First-principles data

Task: estimate the MACE-MPA-0 (machine-learned potential) result for 24R-SiC (space group R3m) (+3.6% biaxial strain in the (0001) plane, other dimensions held).
Answer: elastic strain energy 47.05 meV per atom and avg. in-plane stress (+ = tension) 18.26 GPa

Task: estimate the DFT-PBE result for SnGe$_2$Se$_3$ (space group Cm) (+3% shear strain between [001] and [010]).
Answer: elastic strain energy 0.783 meV per atom and shear stress component 0.310 GPa

Task: estimate the DFT (LDA) result for C (space group Fmmm) (+4.5% shear strain between [010] and [001]).
Answer: elastic strain energy -0.158 meV per atom and shear stress component -0.121 GPa

Q: What does DFT-PBE give for wurtzite GaSb (space group P6$_3$mc) (-1.5% uniaxial strain along [0001], other dimensions held)?
A: The elastic strain energy is 2.316 meV per atom and the axial stress under uniaxial loading (tensile positive) is -1.517 GPa.